First-principles data

Formula  Symmetry  System  Functional  Remark  Electronic density of states near the Fermi level (within about 0.4 eV) [states/eV per atom]
PdAu  R-3m  neutral Pd-on-Au antisite, 32-atom cell  GGA-PBE  doubtful  0.684
tetragonal CaCuO2  No. 123  neutral vacant oxygen site (VO), calculated in a cell of 32 atoms  GGA-PBEsol  -  0.171